Computed values

When Zr₃NbFe₄P₄ (space group Pm) is calculated with HSE, the theoretical electronic band gap is 0.0 eV. When a neutral v_As center (9-fold site) in HfZrGe₂As₂ (space group P4mm) (24 atoms per supercell, pure elements as reference) is calculated with SCAN+rVV10 (remark: doubtful: it includes the strain energy of another functional's geometry), the defect formation energy is 2.5 eV. We ran mBEEF on a Hf_Zr center (next to 6 Au and 4 Pt) in Zr₂PtAu₃ (space group P4mm) (site fraction 1/8) (remark: doubtful: it includes the strain energy of another functional's geometry) and found that its substitution energy E_sub is 0.0 eV. We ran GGA-PBEsol on La₃GeS₂ (11-20) (space group P-3m1) (film 4.2 angstroms in thickness) and found that its theoretical electronic band gap is 0.0 eV. We ran vdW-DF3-opt1 on Nb₅Au (100) (space group Cmmm) (film 4.6 angstroms in thickness) and found that its work function φ is 4.5 eV. We ran HISS on Bi₃AsSe₂ (010) (space group C2/c) (film 20.7 angstroms in thickness) and found that its theoretical electronic band gap is 0.0 eV. When Y₆Ga₂O (space group Fm-3m) is calculated with vdW-DF2, the theoretical electronic band gap is 0.0 eV. When a neutral Pt vacancy in BaPt2Au3 (space group P6/mmm) (36-atom cell) is calculated with r²SCAN, the electronic DOS in a window of about ±0.4 eV centered on the Fermi energy is 0.366 states/eV per atom. When a F_O center in SrHOBr (space group C2/m) (site fraction 1/8) is calculated with GGA-PBEsol, the substitution energy E_sub is 2.5 eV. When YRuO₄ (001) (space group P2₁/c) (film 7.2 angstroms in thickness) is calculated with PBEsol+DMFT, the maximum PM-phase persistent d-shell moment is 0.600 Bohr magnetons and the largest instantaneous d-shell moment m_inst is 1.823 Bohr magnetons. When Nb₅Cr (010) (space group Cmmm) (film 13.4 angstroms in thickness) is calculated with GGA-PBEsol, the surface formation energy is 2.3 J/m2. When Pt₂PdTe₆ (space group P-31m) is calculated with PET-OMat-S (machine-learned potential) (remark: doubtful: it includes the strain energy of another functional's geometry), the formation energy from the elements is -0.4 eV atom⁻¹.